Computed values

With HSE06 with spin–orbit coupling, we obtain for n-type carriers in cubic Li2IrIn (F-43m) a thermopower S with 1e+18 carriers/cm³ at 900 K of -12 μV/K, a thermopower S with 1e+19 carriers/cm³ at 900 K of -12 μV/K, a thermopower S with 1e+20 carriers/cm³ at 900 K of -12 μV/K and a thermopower S with 1e+21 carriers/cm³ at 900 K of -11 μV/K.

Calculations on holes in Y2(CN2)3 (R-3c) with r2SCAN with spin–orbit coupling yield a thermopower S with 1e+18 carriers/cm³ at 900 K of 852 μV/K, a thermopower S with 1e+19 carriers/cm³ at 900 K of 654 μV/K, a thermopower S with 1e+20 carriers/cm³ at 900 K of 455 μV/K and a thermopower S with 1e+21 carriers/cm³ at 900 K of 256 μV/K.

Calculations on n-type carriers in tetragonal ordered Cd0.5Zn0.5S (I-42d) with r2SCAN with spin–orbit coupling yield a thermopower S with 1e+18 carriers/cm³ at 900 K of -420 μV/K, a thermopower S with 1e+19 carriers/cm³ at 900 K of -229 μV/K and a thermopower S with 1e+20 carriers/cm³ at 900 K of -83 μV/K.

Calculations on holes in YGa2BO6 (C2/c) with r2SCAN with spin–orbit coupling yield a thermopower S with 1e+18 carriers/cm³ at 900 K of 836 μV/K, a thermopower S with 1e+19 carriers/cm³ at 900 K of 637 μV/K, a thermopower S with 1e+20 carriers/cm³ at 900 K of 439 μV/K and a thermopower S with 1e+21 carriers/cm³ at 900 K of 246 μV/K.

Calculations on n-type carriers in monoclinic CaPb2UO6 (P21/c) with r2SCAN with spin–orbit coupling (remark: The undoped crystal's own electrons and holes change the coefficient by 10 μV/K or more up to 10¹⁸ per cm³ at 900 K, and the second set's often at heavier doping and lower temperature too. Those values hang on the gap, and on giving electrons and holes the same relaxation time. r2SCAN usually makes a gap too narrow. HSE06 gives these bands a gap of 3.03 eV; The electrons are so heavy that they may hop rather than move in bands, which the calculation assumes) yield a thermopower S with 1e+18 carriers/cm³ at 900 K of -758 μV/K, a thermopower S with 1e+19 carriers/cm³ at 900 K of -625 μV/K, a thermopower S with 1e+20 carriers/cm³ at 900 K of -426 μV/K and a thermopower S with 1e+21 carriers/cm³ at 900 K of -223 μV/K.

With r2SCAN with spin–orbit coupling, we obtain for positive charge carriers (holes) in trigonal Ba3Zr2TiO9 (P-3m1) a thermopower S with 1e+18 carriers/cm³ at 900 K of 848 μV/K, a thermopower S with 1e+19 carriers/cm³ at 900 K of 650 μV/K, a thermopower S with 1e+20 carriers/cm³ at 900 K of 451 μV/K and a thermopower S with 1e+21 carriers/cm³ at 900 K of 254 μV/K.

Calculations on electrons in AgPSe3F6 (C2/m) with r2SCAN with spin–orbit coupling yield a thermopower S with 1e+18 carriers/cm³ at 900 K of -738 μV/K, a thermopower S with 1e+19 carriers/cm³ at 900 K of -540 μV/K, a thermopower S with 1e+20 carriers/cm³ at 900 K of -342 μV/K and a thermopower S with 1e+21 carriers/cm³ at 900 K of -152 μV/K.

Calculations on holes in β-FeP4 (C2/c) with r2SCAN with spin–orbit coupling (remark: The undoped crystal's own electrons and holes change the coefficient by 10 μV/K or more up to 10¹⁸ per cm³ at 900 K, and the second set's often at heavier doping and lower temperature too. Those values hang on the gap, and on giving electrons and holes the same relaxation time. r2SCAN usually makes a gap too narrow) yield a thermopower S with 1e+18 carriers/cm³ at 900 K of 402 μV/K, a thermopower S with 1e+19 carriers/cm³ at 900 K of 531 μV/K, a thermopower S with 1e+20 carriers/cm³ at 900 K of 340 μV/K and a thermopower S with 1e+21 carriers/cm³ at 900 K of 150 μV/K.